Calculated properties

According to DD-PBE0 on HSE06 geometries, a substitutional Mg impurity in diamond cubic silicon (Fd-3m, no. 227) (charge -1, spin 1/2, about C3v symmetry, nucleus: Si with 4 Si at 2.32 to 2.36 Å, 2.32 Å from the atom with the most spin, mean of 3 alike) (remark: rough, as it's sensitive to the k-mesh; the isotropic part lacks core polarization) has an isotropic ²⁹Si hyperfine coupling a of 4.81 MHz and an axial ²⁹Si hyperfine coupling b (A∥ = a + 2b) of -2.41 MHz.